crystal, space group, system, theory, result
AgNaClBr, "R3m, No. 160", "(0001) biaxial strain, ε = +2%", MACE-MPA-0 (machine-learned potential), lowest optical phonon at the zone centre (negative if imaginary) 38.76 cm⁻¹
hafnium tantalum oxide HfTaO4, "P21/c, No. 14", -, GGA-PBE, energy relative to the R-3m structure -136.1 meV/atom